Simulation summary

Cd6S5O (R3) / HSE06 / mixing enthalpy with respect to P63mc CdO and P63mc CdS: 26.95 meV per atom
Cd6 O5 S1 (R3) / PBEsol / mixing enthalpy with respect to P63mc CdO and P63mc CdS: 23.59 meV per atom